Computed values

A surface Hf atom (bonded to 6 O, and to N of the adsorbate; 1.9 Å below the adsorbate-free surface's top heavy atom) beside intact adsorbed NF3 on surface-hydroxylated m-HfO$_2$($\bar{1}$11) (2.3 OH_t and 2.3 OH_br per nm²) (areal coverage of 0.76 per square nanometer) was studied in r2SCAN ΔSCF on r2SCAN+rVV10 geometries (remark: its lab check passed, but had no case like this; at best metastable, as a reacted form is lower; less sure for a transition metal in a compound), where its Hf 4f7/2 chemical shift referenced to the substrate's own Hf 4f7/2 line equals 0.19 eV, its initial-state contribution to the Hf 4f7/2 core-level shift relative to the substrate peak equals 0.12 eV and its final-state contribution to the Hf 4f7/2 core-level shift relative to the substrate peak equals 0.07 eV.